- PtSi/Cd₂SeTe(110) interface: r²SCAN with HSE06 band edges (remark: this method failed a lab check: a barrier's change between two contacts on one III–V crystal; this method failed a lab check: a barrier's change between two nitrides or other such compounds on Si or Ge) electron injection barrier -0.182 eV, hole injection barrier 1.28 eV
- LaPd₃(100) [Pm3̄m]/AuI(001) [P4₂/ncm]: r²SCAN+rVV10 with HSE06 band edges (remark: this method failed a lab check: a barrier's change between two metals on one substrate) electron injection barrier 1.36 eV, hole injection barrier 0.741 eV
- Ti(0001) [P6₃/mmc]/Al₅C₃N(0001) [P6₃/mmc]: r²SCAN+rVV10 with HSE06 band edges (remark: this method failed a lab check: a barrier's change between two metals on one substrate) electron injection barrier 0.741 eV, hole injection barrier 1.56 eV
- Pm-3m YZn(100) on I-42d CaGeN2(001): r²SCAN+rVV10 with HSE06 band edges (remark: this method failed a lab check: a barrier's change between two metals on one substrate) electron injection barrier 1.43 eV, hole injection barrier 2.58 eV
- Cu(100) [Fm3̄m]/SrTiO₃(100) [Pm3̄m]: r²SCAN+rVV10 with HSE06 band edges (remark: this method failed a lab check: a barrier's change between two metals on one substrate) electron injection barrier 0.182 eV, hole injection barrier 3.15 eV
- LaZn₅(101̄0) [P6/mmm]/CaSnO₃(101̄4) [R3̄], fit 2: r²SCAN+rVV10 with HSE06 band edges (remark: this method failed a lab check: a barrier's change between two metals on one substrate) electron injection barrier 0.123 eV, hole injection barrier 4.68 eV
- W/GaSb(100) interface: r²SCAN with HSE06 band edges (remark: this method failed a lab check: a barrier's change between two contacts on one III–V crystal; this method failed a lab check: a barrier's change between two nitrides or other such compounds on Si or Ge) electron injection barrier 0.448 eV, hole injection barrier 0.0898 eV
- Mg/Si(100) interface: r²SCAN with HSE06 band edges electron injection barrier 0.236 eV, hole injection barrier 0.883 eV [measured: Mg on Si: Schottky barrier for electrons = 0.4 eV (n-type), Schottky barrier for holes = 0.56 eV (single crystal, (111) face, p-type, C-V)]
- TiN(100) [Fm3̄m]/Rb₂HgO₂(001) [I4/mmm]: r²SCAN+rVV10 with HSE06 band edges (remark: this method failed a lab check: a barrier's change between two metals on one substrate) electron injection barrier 2.71 eV, hole injection barrier 0.682 eV
- PdIn/Cd₂SeTe(001) interface: r²SCAN with HSE06 band edges (remark: this method failed a lab check: a barrier's change between two contacts on one III–V crystal; this method failed a lab check: a barrier's change between two nitrides or other such compounds on Si or Ge) electron injection barrier 0.0138 eV, hole injection barrier 1.08 eV
- P63/mmc Zr(10-11) on F-43m BAs(110): r²SCAN+rVV10 with HSE06 band edges (remark: this method failed a lab check: a barrier's change between two metals on one substrate) electron injection barrier 1.04 eV, hole injection barrier 0.713 eV
- Pm-3m ZrIr3(111) on P63/mmc MoS2(0001): r²SCAN+rVV10 with HSE06 band edges (remark: this method failed a lab check: a barrier's change between two metals on one substrate) electron injection barrier 0.474 eV, hole injection barrier 0.973 eV